Simulation summary

With r²SCAN, we obtain for an O atom (bonded to 2 In and 1 Ga; 3.11 Å from the defect) at an O vacancy (charge +2; the missing O was bonded to 2 In and 1 Zn; nearest metals Zn at 2.0 Å, In at 2.0 Å, In at 2.6 Å, Ga at 3.1 Å and Ga at 3.2 Å) in a-InGaZnO4 obtained at a quenching rate of 270 K ps⁻¹ (remark: not checked against measurements; a learned potential made the glass; without the cell's charged background, about 0.2 eV higher per unit of positive charge; with the core hole its sign may differ) an initial-state O 1s binding-energy shift (relative to its element's mean in the defect-free film) of -0.01 eV and an initial-state O 1s binding-energy shift (relative to the same atom without the defect) of 0.17 eV.